formula & symmetry & case & theory & remark & result & experiment \\
\hline
Ag2CuPTe4 & I-4 & Au substituting for Cu, 1 in 4 & HSE & - & theoretical largest Eg near the Fermi energy 0.598 eV; theoretical energy separation between the highest filled and lowest empty states 0.598 eV & - \\
TiNi2Cu & P4/mmm & (110) surface, 10.7 Å film & HSE12 & - & electron work function 4.6 eV & - \\
Si2CSn (100) surface & #42 & 5.5 Å thick & HISS & - & valence band maximum below the vacuum level 5.3 eV & - \\
NbRuGe & #187 & - & GGA-PBEsol & - & incompressibility 228 GPa & - \\
CaAsSe3 & #1 & point defect I_Se (site 4 of 6), 1/18 substitution & r²SCAN & doubtful: the cell, or its vacuum, may be too small for this result & mean dopant–neighbour distance over the 6 closest atoms 3.281 Å & - \\
wurtzite BP & #186 & point defect Sn_B, 1/36 substitution & AK13 & - & theoretical largest Eg near the Fermi energy 1.782 eV; theoretical energy separation between the highest filled and lowest empty states 0.000 eV & undoped BP (zinc blende, F-43m): band gap = 2.02 eV (single crystal, 298 K, indirect, photo-emf at Au contact) \\
ScTl2BiS4 & #10 & point defect V_Tl^0 (site 1 of 2), 32 atoms per supercell, pure elements as reference & GGA-PBEsol & - & formation enthalpy 1.0 eV & - \\
Mg3Hf2 & #166 & point defect Zr_Hf, 1/14 substitution & r²SCAN & - & density of states N(E) averaged over approximately EF ± 0.4 eV 0.588 states/eV per atom & - \\